Calculations on CoF3 (cobaltic fluoride) [I4/m, tetragonal] with r2SCAN+U yield a total magnetic moment per atom of 0.00 μ_B/atom.
With r²SCAN, we obtain for EuZn2Ge2 [I4/mmm, tetragonal] a V/N of 19.5 Å^3/atom.
Calculations on SrPtGe2Sb [I4mm, tetragonal] with r²SCAN yield a total magnetic moment per atom of 0.00 μ_B/atom.
Calculations on Ni3SnSiP [Cmc21, orthorhombic] with GGA-PBEsol yield a total magnetic moment per atom of 0.00 μ_B/atom.
With GGA-PBE, we obtain for RbUTeSe [R-3m, rhombohedral] a V/N of 34.7 Å^3/atom.
With r²SCAN, we obtain for ordered LaSb0.5As0.5 [I41/amd, tetragonal] a shear modulus μ of 38 GPa and an E-modulus of 94 GPa.
With r2SCAN+rVV10, we obtain for ZnSc2Se4 [Fd-3m, cubic] a density ρ of 4.76 g cm⁻³, an energy above the convex hull of competing phases of 14 meV/atom and an E_coh per atom of 4.62 eV per atom.
Calculations on Ca2MnFeSn2 [P-4m2] with r²SCAN yield a density ρ of 4.83 g cm⁻³, an energy above the convex hull of competing phases of 131 meV/atom, an E_coh per atom of 3.49 eV per atom and a density of states at the Fermi level of 0.33 per eV per atom.